Calculated properties

C4Si2TiW in P3m1 (P3m1 order with 10% unlike pairs) was studied in rSCAN (remark: doubtful: it includes the strain energy of another functional's geometry), where its total energy minus that of the P3m1 configuration in which 20% of pairs are unlike equals 5.403 meV per atom.
Au2CdGeSe3Te in Cm was studied in SOGGA, where its atomic volume equals 26 Å^3/atom.
C6H3I3 in P2_12_12_1 was studied in rVV10 (remark: doubtful), where its directionally averaged hole effective mass (harmonic mean) equals 1.458 m0.
Within DFT-PBEsol, Au2GeSe3 in Imm2 is found to have a density of states N(E) averaged over approximately E_F ± 0.2 eV of 0.287 states/eV per atom.
Within DFT-HSE06, AgBiSe4Si in I-4 is found to have a calculated electronic band gap of 1.6 eV.
Within DFT-r2SCAN, niobium arsenide (NbAs) in I4_1md (+3.38% shear strain between [001] and [110]) is found to have an energy relative to the unstrained structure of 5.106 meV per atom and a shear stress component of 2.838 GPa.
CoInSc3 in P6_3/mmc (-1.6% uniaxial strain along [1-100]) was studied in PBEsol+DMFT, where its calculated electronic band gap equals 0.0 eV.
Within DFT-r2SCAN, CsSe4TaTl2 in I-42m is found to have a directionally averaged hole effective mass (harmonic mean) of 0.689 m0, a shear modulus (VRH average) of 6.33 GPa, a VRH Young's modulus of 17.03 GPa, a second-order elastic constant C11 of 49.29 GPa and a second-order elastic constant C12 of 8.18 GPa.
Within DFT-HSE06, V2O5 in Pbam (+3% shear strain between [010] and [001]) is found to have a calculated electronic band gap of 2.5 eV. When unstrained V2O5 (Pmmn) is measured, the band gap is 2.1 eV.
Within DFT-HSE06, GeTe3Tl in P2_1/m (remark: doubtful: the cell's symmetry or starting geometry may have kept it from a lower structure) is found to have a density of states N(E) averaged over approximately E_F ± 0.2 eV of 0.242 states/eV per atom.
Cd4SnSTe4 in R-3m was studied in r2SCAN-L (remark: doubtful: it includes the strain energy of another functional's geometry), where its E_form equals -0.4 eV per atom.
Ba3O7Ti2 in Imm2 (-1% biaxial strain in the (010) plane) was studied in DFT-r2SCAN, where its atomic volume equals 14 Å^3/atom.
zinc telluride (ZnTe) in P6_422 (-3.6% biaxial strain in the (11-20) plane) was studied in DFT-HSE06, where its strain perpendicular to the (11-20) plane equals 3.102 %.
Within DFT-PBEsol, Th2CrSnN2As2 in P-4m2 is found to have a density of states N(E) averaged over approximately E_F ± 0.2 eV of 0.510 states/eV per atom, a spin polarization near the Fermi level of -31.08 % and a highest spin moment of any atom of 3.022 Bohr magnetons.
AsKN2 in Fd-3m was studied in DFT-PBEsol, where its median energy of optical transitions equals 6.431 eV.
Cd2HgMgSTe3 in Pm was studied in DFT-HSE06, where its calculated E_g (direct) equals 0.787 eV.
Within DFT-PBEsol, AgHfSi2 in P4/nmm is found to have a lowest ω_opt(Γ) (< 0 if imaginary) of 68.19 cm⁻¹.
copper(I) tetrabromoaluminate (CuAlBr4) in I-4 was studied in DFT-PBEsol, where its static dielectric constant ε_0 equals 5.
ruthenium metal (Ru) (+1.6% biaxial strain in the (0001) plane, other dimensions held) was studied in SCAN, where its density of states N(E) averaged over approximately E_F ± 0.2 eV equals 0.768 states/eV per atom, its average electron speed at the Fermi level equals 6.970 10⁵ m/s, its energy relative to the unstrained structure equals 16.17 meV per atom and its average of the two in-plane principal stresses (tension taken as positive) equals 11.86 GPa.
Within DFT-PBEsol, Mo5Nb in Cmmm is found to have a lowest ω_opt(Γ) (< 0 if imaginary) of 165.4 cm⁻¹.
Within DFT-HSE06, MgO12V5 in C2 (-2% uniaxial strain along [100]) is found to have a calculated electronic band gap of 1.2 eV.
Within DFT-PBEsol, Fe7Sn in I4/mmm (-1% uniaxial strain along [001]) is found to have a net magnetic moment μ of 2.0 Bohr magnetons per atom.
Within DFT-HSE06, C2LiSe2 in C2/m is found to have an atomic volume of 22 Å^3/atom.
ClCs2I3Sr in Immm (on the lattice of Cs2CaClI3) was studied in DFT (LDA), where its calculated electronic band gap equals 3.8 eV.
Within SCAN, Al2GaN6Sc3 in Cm (-0.8% uniaxial strain along [001]) is found to have a calculated electronic band gap of 2.7 eV.
InAl5NAs5 in P3m1 was studied in DFT-PBEsol, where its calculated electronic band gap equals 0.0 eV.
Within AM05, Al3MnSi2Y3 in P-62m is found to have a density of states N(E) averaged over approximately E_F ± 0.2 eV of 0.608 states/eV per atom, a spin polarization near the Fermi level of -50.97 % and a highest spin moment of any atom of 2.280 Bohr magnetons.
Within DFT-PBEsol, CsAcSe2 in P63/mmc (on the lattice of CsAcTe2) is found to have an incompressibility of 12 GPa.
BaGa5Ir2 in Immm was studied in r2SCAN+D3(BJ), where its E_form equals -0.5 eV per atom.
Mg4PdZn2 in R-3m was studied in DFT-r2SCAN, where its incompressibility equals 57 GPa.
Within MS2, CuFePdPt in I-4m2 is found to have an atomic volume of 13 Å^3/atom.
An atomically thin sheet of Ge2SeTe (+1.5% uniaxial strain along a shortest lattice vector) was studied in HSE12s, where its calculated electronic band gap equals 0.9 eV.